DFT-PBEsol run on ZrCu4Ag (space group F-43m) finished: resistivity of a square wire of width 8 nm at 300 K = 44.5 μΩ cm
r2SCAN+D4 run on BiGa4AsTe4 (space group P3m1) finished: volume = 30.9 Å3/atom